With r2SCAN meta-GGA, we obtain for an O atom (bonded to 2 Ga and 2 Zn; 2.49 Å from the defect) at an O vacancy holding one H (charge -1; as H on metal; the missing O was bonded to 2 Ga and 1 Zn; nearest metals Ga at 1.6 Å, Zn at 1.7 Å, Ga at 2.1 Å, Ga at 3.1 Å and Zn at 3.5 Å) in melt-quenched amorphous InGaZnO4 (quench rate 3 K/ps) (remark: not checked against measurements; a learned potential made the glass; it may ionize in a larger cell; metals trap two of the electrons, and in HSE06 such forms are almost never as stable as charge +1; without the cell's charged background, about 0.2 eV higher per unit of positive charge; with the core hole its sign may differ) a ΔEB(O 1s, initial state) with respect to the pristine-film O average of 0.08 eV and an O 1s binding energy shift in the initial-state approximation, relative to the same atom without the defect of -0.30 eV.